With r²SCAN molecular dynamics, we obtain for the recoil ejection of Ru from the surface of clean RuAl(110) (kick along the outward normal to the Ru atom, which has 4 Ru-Ru and 6 Ru-Al bonds to the surface and is outermost, 1.00 nm² cell at 0 K, one trajectory after a recoil of 7.863 eV) a Ru height change z(14.7 fs) − z(0) of 0.56 Å, a Ru height change z(27.36 fs) − z(0) of 1.00 Å, a Ru height change z(44.26 fs) − z(0) of 1.54 Å, a Ru height change z(63.91 fs) − z(0) of 2.07 Å, a Ru height change z(83 fs) − z(0) of 2.50 Å and a Ru height change z(114.17 fs) − z(0) of 3.05 Å.